Computed values

## a-Ga$_2$O$_3$, reaction Ga-O + HCl → Ga-Cl + H-O of one molecule with one Ga-O bond, at one 2.01 Å bond picked as typical, with the attacked Ga bonded to 6 O, and the leaving O to 3 Ga at angles of 107° and 131° to the bond, before the molecule comes
r²SCAN+rVV10 results
remark: a learned potential made the glass
Bader charge of the attacked Ga: 2.02 e
Bader charge of the leaving O: -1.30 e